Computed values

α-cristobalite SiO2(101) with 4.9 single silanols per nm², band of the O-H stretch of weakly hydrogen-bonded OH bonded to Si (the lower in wavenumber of 2 such; one mode per cell) at the reacting site after the step Hf-O-H* + AlMe3 → Hf-O-AlMe2* + CH4 (earlier: HfCl4 binds at O-H and loses Cl as HCl, then H2O replaces the grafted group's Cl with OH, releasing HCl (three times)), 1.6 nm² cell
functional: PBEsol
remark: not checked against measurements; the product may have lower forms; rough, from few k-points
infrared intensity (per cell, summed over both in-plane directions): 510 km/mol